Calculated properties

rev-vdW-DF2 predicts that Pt_3 on clean AlN(10-10) (lowest form found, unreacted with the surface) (remark: the same calculation in r2SCAN+rVV10 missed its lab check; the program warned about an electronic state) has a binding energy per atom relative to free atoms (positive = bound) of 4.68 eV.

rev-vdW-DF2 predicts that a 6-atom Pt cluster on monolayer h-BN (lowest form found, unreacted with the surface) (remark: the same calculation in r2SCAN+rVV10 missed its lab check; the program warned about an electronic state; a cluster changed between flat and heaped in this method; the flat form isn't level) has a binding energy per atom relative to free atoms (positive = bound) of 3.76 eV.

PBEsol gives a 6-atom Pt cluster on bare WC(0001), ending in W (lowest form found, unreacted with the surface) (remark: the same calculation in r2SCAN+rVV10 missed its lab check; a larger cell may hold a lower, longer shape; the program warned about an electronic state) a binding energy per atom relative to free atoms (positive = bound) of 7.15 eV.

HSE06+D3(BJ)//r²SCAN+rVV10 predicts that a 6-atom Ag cluster on a free monolayer of MoS2, with one top S in 16 missing (lowest form found, unreacted with the surface) (remark: the same calculation in r2SCAN+rVV10 missed its lab check) has a binding energy per atom relative to free atoms (positive = bound) of 2.16 eV.

HSE06+D3(BJ)//r²SCAN+rVV10 predicts that a cluster of 2 Cu atoms on the 2×1-reconstructed Si(100) surface with one F adsorbed on each dimer atom (lowest form found, including any reaction with the surface) (remark: the same calculation in r2SCAN+rVV10 missed its lab check; an atom lies within the surface; it reacts with the surface, and a lower structure may well be missing) has a binding energy per atom relative to free atoms (positive = bound) of 2.19 eV.

HSE06+D3(BJ)//r²SCAN+rVV10 gives Mg_6 cluster supported on a WSe2 monolayer (lowest form found, unreacted with the surface) (remark: the same calculation in r2SCAN+rVV10 missed its lab check; rests on an intact structure that is metastable against reacting with the surface) a binding energy per atom relative to free atoms (positive = bound) of 0.89 eV and a reaction energy for dissociation into adsorbed fragments of 4 and 2 atoms of 1.12 eV.

r²SCAN+rVV10 in VASP gives Rh_4 cluster on graphene (lowest form found, unreacted with the surface) (remark: this method missed its lab check) a binding energy per atom relative to free atoms (positive = bound) of 2.93 eV.

PBEsol predicts that a cluster of 5 Pt atoms on TiN(111) where the next N layer is replaced in full by O (lowest form found, unreacted with the surface) (remark: the same calculation in r2SCAN+rVV10 missed its lab check; rests on an intact structure that is metastable against reacting with the surface; the program warned about an electronic state; a cluster changed between flat and heaped in this method; an idealized termination; the flat form isn't level) has a binding energy per atom relative to free atoms (positive = bound) of 4.01 eV.

HSE06+D3(BJ)//r²SCAN+rVV10 gives Ir_4 cluster supported on a MoSe2 monolayer (lowest form found, unreacted with the surface) (remark: the same calculation in r2SCAN+rVV10 missed its lab check; the program warned about an electronic state) a binding energy per atom relative to free atoms (positive = bound) of 4.05 eV.

rev-vdW-DF2 gives Pt_3/β-Si3N4(0001) (bare surface) (lowest form found, unreacted with the surface) (remark: the same calculation in r2SCAN+rVV10 missed its lab check; a much lower form may have been missed; the program warned about an electronic state; the surface is metastable, as it has a lower form) a binding energy per atom relative to free atoms (positive = bound) of 5.73 eV.

rev-vdW-DF2 gives Ni_4/hydroxylated α-Al2O3(0001) with 15.3 μ-OH per nm² (lowest form found, unreacted with the surface) (remark: the same calculation in r2SCAN+rVV10 missed its lab check; may include a change of the surface itself; the program warned about an electronic state; a cluster changed between flat and heaped in this method; the flat form isn't level) a binding energy per atom relative to free atoms (positive = bound) of 2.67 eV.

rev-vdW-DF2 gives a 3-atom Sn cluster on bare GaN(10-10) (lowest form found, unreacted with the surface) (remark: the same calculation in r2SCAN+rVV10 missed its lab check; the program warned about an electronic state) a binding energy per atom relative to free atoms (positive = bound) of 3.34 eV.

PBEsol gives Sn_3 on clean MgO(100) (lowest form found, unreacted with the surface) (remark: the same calculation in r2SCAN+rVV10 missed its lab check; the program warned about an electronic state) a binding energy per atom relative to free atoms (positive = bound) of 2.57 eV.

HSE06+D3(BJ)//r²SCAN+rVV10 predicts that the Mo_6 cluster on α-cristobalite SiO2(101) (4.9 NH2/nm²) (lowest form found, unreacted with the surface) (remark: the same calculation in r2SCAN+rVV10 missed its lab check; may include a change of the surface itself; rests on an intact structure that is metastable against reacting with the surface; the surface is metastable, as it has a lower form) has a binding energy per atom relative to free atoms (positive = bound) of 2.89 eV and a reaction energy for dissociation into adsorbed fragments of 4 and 2 atoms of 3.98 eV.

PBEsol predicts that Mn2 cluster adsorbed on the clean (-111) surface of monoclinic HfO2 (lowest form found, unreacted with the surface) (remark: the same calculation in r2SCAN+rVV10 missed its lab check) has a binding energy per atom relative to free atoms (positive = bound) of 1.97 eV.

rev-vdW-DF2 predicts that Ni_3 cluster supported on a WS2 monolayer (lowest form found, unreacted with the surface) (remark: the same calculation in r2SCAN+rVV10 missed its lab check; the program warned about an electronic state) has a binding energy per atom relative to free atoms (positive = bound) of 3.27 eV.